DFT results

Zr2Sn3Se10 (C2/m, no. 12), atomically thin sheet, thickness 1 layer / HSE06+D3 / cleavage energy: 0.22 J/m²
wolframite-type FeMoO4 (P2/c) / r²SCAN / lattice constant a: 4.628 Å / lattice constant b: 5.643 Å / lattice constant c: 4.913 Å / density: 5.586 g/cm³ / mean distance to the nearest neighbour: 1.879 Å / β of the conventional cell: 90.22 ° [experiment: FeMoO4 (β (MnMoO4 type, monoclinic), C2/m): density = 4.368 g/cm³ (X-ray density)]
ordered In0.5Ga0.5P0.5As0.5 (P2, no. 3), neutral indium-on-arsenic antisite defect (site 2 of 2), 24-atom cell, μi = μi(pure element) / r²SCAN+D4 (remark: doubtful) / defect formation energy: 2.33 eV
Ba2SrIn (I-4, no. 82), (100) surface plane, t_film = 14.1 Å / GGA-PBEsol / mean distance to the nearest neighbour: 3.473 Å / distance between the film's outermost nuclei: 12.98 Å / shortest distance between two atoms: 3.325 Å
FrPbCO3F (P-6m2, no. 187), neutral fluorine self-interstitial, 28-atom supercell / mBEEF / theoretical widest gap near the Fermi level: 4.107 eV / theoretical gap between filled and empty levels: 0.000 eV
BaPdGeSi2 (I4mm, no. 107), lead at the germanium position, 1-in-5 replacement / SG4 / density of states within about 0.4 eV of the Fermi level: 0.343 states/eV per atom
CdHfN2 (P3m1) / AK13 / mean electron mass: 0.27 electron masses
TiVC (I41md) / HSE (remark: doubtful: it includes the strain energy of another functional's geometry) / energy of formation: -0.64 eV per atom